First-principles data

PBEsol gives the Zn6Y2Ge3 (10-10) surface (#189) (t_film = 19.4 Å) a workfunction of 3.85 eV.
r²SCAN predicts that the Pb2O3 (001) surface (#14) (t_film = 7.2 Å) has an ionization potential of 5.71 eV.
PET-OMat-S (machine-learned potential) predicts that the neutral V_Ni defect (site 5 of 7) in Ni13Cr2 (#2) (30-atom simulation cell, Ni-rich chemical potentials) has an E_f of 1.78 eV.
r²SCAN predicts that the Ti_Ga defect in TlSe-type In0.5Ga0.5Te (substitution level 1/8) has a lattice parameter a of 8.645 angstrom, a cell length c of 6.685 angstrom, a ⟨dNN⟩ (dopant site, 4-fold coordination) of 2.636 angstrom and a relative change in mean atomic volume of 0.852 %.
SG4 predicts that the FrICl2 (10-10) surface (#166) (t_film = 10.9 Å) has a specific surface energy of 0.07 J m-2.
r²SCAN predicts that AlAgSTe (#9) has an electron effective mass m* of 0.18 mₑ.
HSE06 predicts that the neutral V_Sb defect (site 3 of 3) in Sn2AgSb3 (#9) (36 atoms per supercell) has a DOS within ~0.4 eV of EF of 0.168 states/eV per atom.
r²SCAN predicts that the Cu_Cr defect in GaCr4W (#216) (substitution level 1/16) has a DOS within ~0.4 eV of EF of 0.672 states/eV per atom.
AK13 predicts that Al2Ga5Sb7 (#119) (remark: doubtful) has an average high-frequency dielectric constant of 12.61 and a long-wavelength refractive index n∞ averaged over polarisation directions of 3.550.
PBEsol predicts that the Ge_Sb defect in CuSc4C2Sb (#187) (substitution level 1/4) has a DOS within ~0.4 eV of EF of 0.489 states/eV per atom.
r²SCAN gives ZnHg4Se2Te3 (#44) an enthalpy of formation of -0.29 eV/atom.
PBEsol predicts that LaPtAuAl5 (Imm2) has a DOS within ~0.2 eV of EF of 0.311 states/eV per atom.
HSE06 predicts that the neutral V_Zr defect in MoNb2ZrN4 (#156) (32 atoms per supercell) has a DOS within ~0.4 eV of EF of 0.151 states/eV per atom.
r2SCAN+rVV10 gives the Ta_Mg defect (3-fold site) in hexagonal Mg3BN3 (substitution level 1/24) a substitution energy of 2.71 eV.
HSE06 predicts that the neutral Sc_Sr defect in RuScSr2O6 (#148) (30 atoms per supercell) (remark: not the ground state) has a calculated HOMO-LUMO gap of 0.000 eV, a total spin magnetic moment of the cell of 8 Bohr magnetons and a maximum spin magnetic moment on a single atom of 1.729 Bohr magnetons.
HSEsol gives CmCd3O4 (#221) (remark: doubtful) a DOS within ~0.4 eV of EF of 0.089 states/eV per atom and a spin polarisation near the Fermi level of -1.90 %.
PBEsol+DMFT gives CrWN2 (R3m) (remark: not the ground state) a largest long-lived d-shell local moment in the paramagnetic state of 2.759 Bohr magnetons and a largest equal-time local magnetic moment of any d shell of 3.083 Bohr magnetons.
TPSSh predicts that Ga23GeSe12S12 (#157) has a maximum spin magnetic moment on a single atom of 0.167 Bohr magnetons.
PBEsol gives the (11-20) surface of CoPtGe4 (R-3m) (4.1 Å film) a DOS within ~0.2 eV of EF of 0.552 states/eV per atom.
PET-MAD-S 1.6 (machine-learned potential) predicts that Y5LaN6 (#12) has a bulk modulus of 143 GPa.
HSE06 gives Ni3Al2AgCu9 (Cm) (remark: doubtful: it includes the strain energy of another functional's geometry) an enthalpy of formation of 0.00 eV/atom.
r²SCAN predicts that Al2In2AsSb3 (#6) has a lattice parameter a of 7.210 angstrom, a b lattice parameter of 4.391 angstrom and a cell length c of 7.656 angstrom.
PBEsol predicts that the Hf_Ta defect in TaTi2Si6 (#21) (substitution level 1/4) has a DOS within ~0.4 eV of EF of 0.340 states/eV per atom.
PBEsol predicts that MoNb2TaAs8 (#6) has a DOS within ~0.4 eV of EF of 0.340 states/eV per atom and an alloy formation enthalpy from the P2/m parent compounds TaNbAs4 and NbMoAs4 of 7.217 meV per atom.
MEAM (force field) gives the (001) surface of FeCoNi3 (Cmcm) (5.2 Å film) a specific surface energy of 2.09 J m-2.
PBEsol predicts that ZrNbV4Ir2 (Pm) has a mean atomic volume of 14.8 Å³/atom.
rVV10 predicts that W3Mo2S10 (Cm) (remark: doubtful) has an electron effective mass m* of 0.71 mₑ.
HSE06 predicts that PdPtTi (#62) has a DOS within ~0.4 eV of EF of 0.420 states/eV per atom.
HSE06 predicts that the BiZnFr (11-20) surface (#187) (t_film = 11.7 Å) (remark: doubtful: it includes the strain energy of another functional's geometry) has a specific surface energy of 0.22 J m-2.
PBEsol gives VMg6CaO8 (#123) (remark: doubtful: the moment doesn't fit the electron count, so bands are partly filled on this k-mesh) a maximum spin magnetic moment on a single atom of 2.244 Bohr magnetons.
PBEsol predicts that the Al3NiCo3 (11-20) surface (#160) (t_film = 6.6 Å) has a total magnetic moment per atom of 0.58 μB/atom.
PBEsol predicts that KI (Fm-3m) has a low-frequency dielectric constant of 5.5. Experimentally, it has a static permittivity of 4.94 (cubic, at 2 MHz).